DFT results

## Rh2Pd2SbAs in P4mm
HSE06 results
volume: 16.4 Å3/atom

## CuAu2Sn4 in C2/m, no. 12
r2SCAN results
volume: 22.5 Å3/atom